Calculated properties

When CoTeO4 (space group P2/m) is calculated with r²SCAN+U+rVV10, the hole mass (along b) is 0.91 m_e.

When MoO(PO4) (space group P-1) is calculated with r²SCAN+U, the nearest neighbours (P–O) is 1.52 Å and the nearest neighbours (Mo–O) is 1.69 Å.

When Ca$_4$SbAsBr$_2$ (space group P2/m) is calculated with r²SCAN+rVV10, the hole mass (along b) is 0.31 m_e, the hole mass (at 16° from the normal to the bc plane) is 3.5 m_e and the hole mass (at 16° from c) is 4.7 m_e.

When V$_4$NiAuC$_2$ (space group P-6m2) is calculated with r2SCAN, the absorption of a small sphere in water (400 to 700 nm) is 12 μm²/μm³ and the absorption of a small sphere in water (700 to 1350 nm) is 3.7 μm²/μm³.